Calculated properties

1. monoclinic HfO$_2$, H$_\text{i}$-F$_\text{O}$, on the O site with 3 Hf neighbours at a mean 2.08 Å, net spin 1 μB at charge -1 and 0 μB at charge -2, in a metastable form at charge -2: DD-r2SCAN (remark: one charge is never the lowest (negative U); such values missed their lab check) vertical optical ionization energy, electron to the conduction band, initial charge state -2 1.17 eV
2. InGaZnO$_4$ (No. 10), H$_\text{i}$-v$_\text{O}$, with its cations ordered, on the O site with 3 In + 1 Zn neighbours at a mean 2.12 Å, net spin 1 μB at charge +2 and 0 μB at charge +1, in a metastable form at charge +1: r²SCAN (remark: one charge is never the lowest (negative U); the pair isn't bound at some charges; such energies were too low in their lab check) vertical optical ionization energy, electron to the conduction band, initial charge state +1 1.68 eV, vertical emission energy for radiative hole capture at charge state +1 0.11 eV
3. beta-Si3N4 (P63/m), Rh on Si's site, net spin 1 μB at charge -2 and 0 μB at charge -3, in a metastable form at charge -2: HSE06 (remark: one charge is never the lowest (negative U); the spin is unsure; a lower electronic state was found; such energies were too low in their lab check) vertical optical ionization energy, electron to the conduction band, initial charge state -3 3.10 eV, vertical emission energy for radiative hole capture at charge state -3 2.67 eV, vertical absorption energy for exciting a valence band electron to the defect at charge -2 5.72 eV
4. wurtzite GaN (P63mc), As on N's site next to a vacancy of Ga, net spin 1 μB at charge 0 and 0 μB at charge -1: HSE06 (remark: the same atoms are lower as another defect; it has rearranged away from the named sites; one charge is never the lowest (negative U); such energies were too low in their lab check) vertical optical ionization energy, electron to the conduction band, initial charge state -1 1.94 eV, vertical emission energy for radiative hole capture at charge state -1 1.27 eV